DFT results

At the rSCAN level, delta1-MoN (+2.4% (0001) biaxial strain) shows a density of states within about 0.2 eV of the Fermi level of 0.556 states/eV per atom, a mean Fermi velocity of 6.112 10⁵ m/s, an energy relative to the unstrained cell of 22.82 meV/atom and a mean in-plane stress, positive in tension of 15.18 GPa.
At the SevenNet-l3i5 (machine-learned potential) level, Hf3ZrO8 in #121 shows an energy relative to the P-4m2 order of -1.063 meV/atom.
At the DFT-PBE level, MgSe in #186 (shear strain of +3.6% between the [11-20] and [1-100] directions) shows an energy relative to the unstrained cell of 1.725 meV/atom and a shear stress of 0.566 GPa.
At the optB88-vdW level, Ta5CrC6 in #12 shows a volume of 11.0 Å³/atom.
At the DFT-PBE level, BiSbSe3 in #9 (-2% (100) biaxial strain) shows a volume of 29.9 Å³/atom.
At the DFT-PBE level, Mg2SSe in #115 (biaxially strained by +3.6% in the (001) plane, cell otherwise fixed) shows an energy relative to the unstrained cell of 20.04 meV/atom and a mean in-plane stress, positive in tension of 3.358 GPa.
According to DFT-PBEsol, FeCoPt in #44 (+2% strain applied along the [010] axis) has a volume of 12.5 Å³/atom.
According to PBE0, GeSiO4 in Cmmm has a theoretical smallest direct gap of 5.419 eV.